Simulation summary

Within PBEsol + a Boltzmann size-effect model, TaIr [Pmma] ((110) top surface, current in that plane and perpendicular to [001], single crystal with fully diffuse surfaces) (remark: not checked against measurements; its bulk resistivity comes from a calculation that missed its lab check; the lattice has imaginary phonons at 295 K in one or more functionals) is found to have a thin-film resistivity at 295 K (5 nm thick) of 53.5 μΩ cm, a thin-film resistivity at 295 K (10 nm thick) of 48.7 μΩ cm and a thin-film resistivity at 295 K (20 nm thick) of 46.4 μΩ cm.

Within RPBE + a Boltzmann size-effect model, Nb<sub>3</sub>B<sub>4</sub> [Immm] (averaged over orientations, single crystal with fully diffuse surfaces) (remark: not checked against measurements; its bulk resistivity comes from a calculation that missed its lab check) is found to have a thin-film resistivity at 295 K (5 nm thick) of 20.4 μΩ cm, a thin-film resistivity at 295 K (10 nm thick) of 15.5 μΩ cm, a thin-film resistivity at 295 K (20 nm thick) of 12.8 μΩ cm and a thin-film resistivity at 295 K (50 nm thick) of 11.2 μΩ cm.

Within RPBE + a Boltzmann size-effect model, YCoSi<sub>2</sub> [Cmcm] (averaged over orientations, single crystal with fully diffuse surfaces) (remark: not checked against measurements; its bulk resistivity comes from a calculation that missed its lab check) is found to have a thin-film resistivity at 295 K (5 nm thick) of 58.3 μΩ cm, a thin-film resistivity at 295 K (10 nm thick) of 48.6 μΩ cm, a thin-film resistivity at 295 K (20 nm thick) of 43.8 μΩ cm and a thin-film resistivity at 295 K (50 nm thick) of 41.1 μΩ cm.

Within r2SCAN + a Boltzmann size-effect model, Ni<sub>2</sub>AuSn<sub>4</sub> [R-3m] (averaged over orientations, single crystal with fully diffuse surfaces) (remark: not checked against measurements; its bulk resistivity comes from a calculation that missed its lab check) is found to have a thin-film resistivity at 295 K (5 nm thick) of 26.8 μΩ cm, a thin-film resistivity at 295 K (10 nm thick) of 19.4 μΩ cm, a thin-film resistivity at 295 K (20 nm thick) of 15.3 μΩ cm and a thin-film resistivity at 295 K (50 nm thick) of 12.9 μΩ cm.

Within r2SCAN + a Boltzmann size-effect model, MoCo<sub>2</sub>B<sub>4</sub> [Immm] ((010) top surface, current along [100], single crystal with fully diffuse surfaces) (remark: not checked against measurements; its bulk resistivity comes from a calculation that missed its lab check) is found to have a thin-film resistivity at 295 K (5 nm thick) of 25.7 μΩ cm, a thin-film resistivity at 295 K (10 nm thick) of 18.3 μΩ cm and a thin-film resistivity at 295 K (20 nm thick) of 14.3 μΩ cm.